Calculated properties

LAK on r²SCAN geometries predicts that an In atom (bonded to 7 O at 2.03 to 2.59 Å) in In-Ga-Zn oxide (amorphous, 3:2:1 metal atomic ratio) (melt-quench model no. 4, without defects) (remark: such values missed their lab check, which had only other elements; a learned potential made the glass) has a C_Q(¹¹⁵In) of -279 MHz.